Simulation summary

Q: What does DFT-r2SCAN give for Cd$_{3}$Mg$_{2}$Se$_{3}$Te$_{2}$ in R3m (ε$_{biax}$ = -1.5% in the (10$\bar{1}$0) plane)?
A: The volume is 30 A^3/atom.

Experiment gives V2C (phase not stated) a formation enthalpy of -35.4 kcal/mol (298 K).
Q: What does DFT-r2SCAN give for V2C in P-3m1?
A: The ΔH$_{f}$ is -0.6 eV/atom.

Task: estimate the SevenNet-l3i5 (machine-learned potential) result for BaSrGe4O6 in Amm2.
Answer: isotropic shear modulus μ (Hill approximation) 13.71 GPa, modulus of elasticity (Hill average) 37.05 GPa, ν$_{VRH}$ 0.351, polycrystalline longitudinal sound velocity 3.608 km/s, aggregate shear-wave velocity V$_{S}$ 1.729 km/s and Debye temperature Θ$_{D}$ from the average sound velocity 219.1 K

Task: estimate the GFN1-xTB (tight binding) result for C$_{3}$Ge$_{4}$Si$_{6}$Sn in Imm2.
Answer: electronic density of states near the Fermi level (within about 0.4 eV) 0.138 states/eV per atom

Q: What does WC give for Ag$_{2}$ZnSnS$_{4}$ (silver zinc tin sulfide) in Ama2?
A: The relative energy E$_{rel}$ (reference: I$\bar{4}$2m ordering) is 8.931 meV per atom.

Q: What does DFT-r2SCAN give for Al$_{2}$As$_{2}$In$_{2}$NP in Pmm2?
A: The electronic density of states near the Fermi level (within about 0.4 eV) is 0.046 states/eV per atom.

Q: What does DFT-r2SCAN give for F$_{4}$KSb in C2?
A: The Debye temperature Θ$_{D}$ from the average sound velocity is 203.2 K.

Q: What does DFT-PBEsol give for CaPb$_{2}$S$_{3}$ (calcium lead sulfide) in I4/mmm?
A: The electron effective mass m* is 0.25 m₀.

Task: estimate the DFT-PBEsol result for intermetallic PtCo$_{4}$Ni$_{3}$ in Pmm2 (+2% (010) biaxial strain, out-of-plane dimension fixed).
Answer: electronic density of states near the Fermi level (within about 0.2 eV) 1.201 states/eV per atom, DOS spin polarization near E$_{F}$ -71.77 %, maximum local spin moment 1.795 μ_B, ΔE vs. the undeformed cell 13.97 meV per atom and average in-plane stress (σ$_{xx}$ + σ$_{yy}$)/2 (tensile > 0) 9.398 GPa

Task: estimate the DFT-PBEsol result for La3LuCo4Sn2 in Amm2 (at 1.5 GPa).
Answer: electronic density of states near the Fermi level (within about 0.2 eV) 0.868 states/eV per atom, DOS spin polarization near E$_{F}$ -7.79 % and maximum local spin moment 0.484 μ_B

Q: What does BEEF-vdW give for AsBGaP in R3m (ε$_{biax}$ = -1.2% in the (0001) plane)?
A: The lowest ω$_{opt}$(Γ) (< 0 if imaginary) is 99.85 cm⁻¹.

Q: What does PET-OMat-S (machine-learned potential) give for Al$_{3}$As$_{2}$N in P3m1?
A: The ΔH$_{f}$ is -0.4 eV/atom.